First-principles data

Fe3Cr2V(PO4)6 in P1, #1 by r2SCAN+U shifted to the HSE06 gap => refractive index at long wavelengths 1.83, electronic permittivity 3.36, refractive index at 589 nm 1.89, birefringence at long wavelengths 0.050, birefringence at 589 nm 0.063, onset of direct absorption at 1 per μm 2.49 eV
2H-CrS2 in P63/mmc by r2SCAN+rVV10 shifted to the HSE06 gap => refractive index at long wavelengths 3.99, electronic permittivity 15.9, refractive index at 589 nm 4.07, birefringence at long wavelengths 1.456, birefringence at 589 nm 1.210, onset of direct absorption at 1 per μm 1.13 eV
Cs2PtF5 in P4/mmm, #123 by r2SCAN shifted to the HSE06 gap => refractive index at long wavelengths 1.89, electronic permittivity 3.56, refractive index at 589 nm 2.32, birefringence at long wavelengths 0.877, birefringence at 589 nm 1.785, onset of direct absorption at 1 per μm 2.63 eV
SrB2Se4 in R-3, #148 by r2SCAN+rVV10 shifted to the HSE06 gap => refractive index at long wavelengths 2.28, electronic permittivity 5.21, refractive index at 589 nm 2.43, birefringence at long wavelengths 0.452, birefringence at 589 nm 0.552, Abbe number 10
FeICl5 in C2/c, #15 by r2SCAN+U+rVV10 shifted to the HSE06 gap => refractive index at long wavelengths 2.27, electronic permittivity 5.17, refractive index at 589 nm 2.92, birefringence at long wavelengths 0.760, birefringence at 589 nm 1.894, onset of direct absorption at 1 per μm 1.55 eV
Rb4TlF5 in I4, #79 by r2SCAN shifted to the HSE06 gap with spin–orbit coupling => refractive index at long wavelengths 1.57, electronic permittivity 2.46, refractive index at 589 nm 1.59, birefringence at long wavelengths 0.005, birefringence at 589 nm 0.007, Abbe number 38
Rb3AuSn4 in Pmmn, #59 by r2SCAN shifted to the HSE06 gap => refractive index at long wavelengths 3.31, electronic permittivity 10.9, refractive index at 589 nm 3.07, birefringence at long wavelengths 1.119, birefringence at 589 nm 0.584, onset of direct absorption at 1 per μm 1.24 eV
Ge3As2P in C2/m, #12 by r2SCAN+rVV10 shifted to the HSE06 gap => refractive index at long wavelengths 3.51, electronic permittivity 12.3, refractive index at 589 nm 4.07, birefringence at long wavelengths 0.017, birefringence at 589 nm 0.474, onset of direct absorption at 1 per μm 1.39 eV
PbMg3(CO3)4 in R32, #155 by r2SCAN shifted to the HSE06 gap => refractive index at long wavelengths 1.73, electronic permittivity 3.01, refractive index at 589 nm 1.76, birefringence at long wavelengths 0.182, birefringence at 589 nm 0.193, Abbe number 48
Na2BiInCl6 in R3, #146 by r2SCAN+rVV10 shifted to the HSE06 gap => refractive index at long wavelengths 1.94, electronic permittivity 3.75, refractive index at 589 nm 2.02, birefringence at long wavelengths 0.003, birefringence at 589 nm 0.001, Abbe number 15
Ag3Cr(NH3)6(CN)6·2H2O in P-1, #2 by r2SCAN+rVV10 shifted to the HSE06 gap => refractive index at long wavelengths 1.72, electronic permittivity 2.97, refractive index at 589 nm 1.76, birefringence at long wavelengths 0.090, birefringence at 589 nm 0.082, Abbe number 27
NdTbO2(CN2) in P3m1 by r2SCAN shifted to the HSE06 gap => refractive index at long wavelengths 1.96, electronic permittivity 3.85, refractive index at 589 nm 2.00, birefringence at long wavelengths 0.308, birefringence at 589 nm 0.337, Abbe number 36
alpha-chromium oxide hydroxide in R3m, #160 by r2SCAN+U+rVV10 shifted to the HSE06 gap => refractive index at long wavelengths 1.97, electronic permittivity 3.88, refractive index at 589 nm 2.01, birefringence at long wavelengths 0.053, birefringence at 589 nm 0.061, Abbe number 37; vs measured: CrO(OH) (phase not stated): refractive index 2.155 (at 589 nm, in the basal plane)
SrMg2Hf2O7 in I4/mmm, #139 by r2SCAN shifted to the HSE06 gap => refractive index at long wavelengths 1.89, electronic permittivity 3.57, refractive index at 589 nm 1.92, birefringence at long wavelengths 0.014, birefringence at 589 nm 0.017, Abbe number 46
RaPbBr4 in P4/mmm by r2SCAN shifted to the HSE06 gap with spin–orbit coupling => refractive index at long wavelengths 2.04, electronic permittivity 4.18, refractive index at 589 nm 2.14, birefringence at long wavelengths 0.019, birefringence at 589 nm 0.030, Abbe number 13
Ba2ZnAs2 in Cmc21, #36 by r2SCAN+rVV10 shifted to the HSE06 gap => refractive index at long wavelengths 3.04, electronic permittivity 9.22, refractive index at 589 nm 3.54, birefringence at long wavelengths 0.173, birefringence at 589 nm 0.074, onset of direct absorption at 1 per μm 1.29 eV